First-principles data

Q: What does DFT (r2SCAN) give for the (112) surface of Sr2Mn3Bi2O2 (I4/mmm) (ending in 3 Mn over Sr and, on the other side, ending in Sr over Bi)?
A: The avg. surface energy γs is 0.92 J/m2 and the average tensile surface stress (τ11 + τ22)/2 is 1.2 N/m.